{"formula": "a parallel bilayer of WS2 midway between AbA BcB and AbA CaC stacking", "case": "at -4% biaxial strain, sites lettered from the bottom, anions in capitals", "xc": "HSE06-D3(BJ) on r2SCAN+rVV10 geometries", "remark": "not checked against measurements; sensitive to the layer spacing, which this method didn't relax", "stacking energy relative to AbA BcB [meV per unit cell]": 23.19}
{"formula": "gaseous SnF2", "case": "name: tin difluoride", "xc": "CCSD(T)//ωB97X-D3(BJ)", "remark": "not checked against measurements", "vertical ionisation energy (VIE) [eV]": 11.42, "adiabatic IE [eV]": 11.16, "EA_v [eV]": 0.93, "adiabatic EA [eV]": 1.05, "anion vertical detachment energy [eV]": 1.19}